Simulation summary

When the (001) surface of PtCu3Zn [C2/m] (16.5 Å film) is calculated with rMS-RPBEl, the density of states N(E) averaged over approximately EF ± 0.2 eV is 0.352 states/eV per atom. When cubic TiNbMo2 [F-43m] is calculated with GGA-PBEsol, the density of states N(E) averaged over approximately EF ± 0.4 eV is 1.102 states/eV per atom. We ran r2SCAN+rVV10 on the orthorhombic La3Ni2Si3(001) surface [Cmcm] (7.6-Å-thick slab) and found that its density of states N(E) averaged over approximately EF ± 0.2 eV is 1.245 states/eV per atom. We ran GGA-PBEsol on the orthorhombic Cu2SiSe3(100) surface [Imm2] (11.7-Å-thick slab) and found that its VBM depth below vacuum is 5.1 eV.